| formula | space group | system | method | density of states N(E) averaged over approximately E_F ± 0.2 eV [states/eV per atom] | Fermi-surface average of v_F [10⁵ m/s] |
|---|---|---|---|---|---|
| TaHfC2 | P4/mmm | lattice fixed to that of TaNbC2 | DFT-r2SCAN | 0.242 | 8.690 |